First-principles data

We ran B2GP-PLYP-D3(BJ)//ωB97X-D3(BJ) on the gas-phase dissociation pyrimidine → C4H3N2 (SMILES [c]1cncnc1) + H (remark: not checked against measurements) and found that its BDE at 0 K is 4.85 eV.
When the gas-phase dissociation Hf(MeCp)(NMe2)2 → Hf(NMe2)2 + MeCp is calculated with PBE0-D3(BJ)//ωB97X-D3(BJ) (remark: not checked against measurements), the BDE at 0 K is 4.18 eV.
We ran r²SCAN-D4//ωB97X-D3(BJ) on the gas-phase dissociation TeCl(NH2) → TeCl + NH2 (remark: not checked against measurements) and found that its BDE at 0 K is 2.23 eV.
We ran ωB97M-V//ωB97X-D3(BJ) on the gas-phase dissociation CoCl2(PMe3) → CoCl2 + PMe3 (remark: not checked against measurements) and found that its BDE at 0 K is 1.29 eV.
When the gas-phase dissociation Zr(NMe2)(OH)2 → Zr(OH)2 + NMe2 is calculated with r²SCAN-D4//ωB97X-D3(BJ) (remark: not checked against measurements; a ground state's spin is unsure), the BDE at 0 K is 3.87 eV.
We ran B2GP-PLYP-D3(BJ)//ωB97X-D3(BJ) on gas-phase Mo(CO)2(NO) fragmentation yielding Mo(CO)(NO) and CO (remark: not checked against measurements; spin-contaminated; a ground state's spin is unsure) and found that its BDE at 0 K is 1.90 eV.
We ran r²SCAN-D4//ωB97X-D3(BJ) on the Ga–H bond in gas-phase GaH (remark: not checked against measurements) and found that its BDE at 0 K is 2.74 eV.
When the gas-phase dissociation Si(O)MeF → SiMeF + O is calculated with PBE0-D3(BJ)//ωB97X-D3(BJ) (remark: not checked against measurements), the BDE at 0 K is 6.11 eV.